## PtAu5 [C2/m]
r2SCAN results
lowest plasmon energy: 23.61 eV
energy width ΔE of the hyperbolic window: 0.00 eV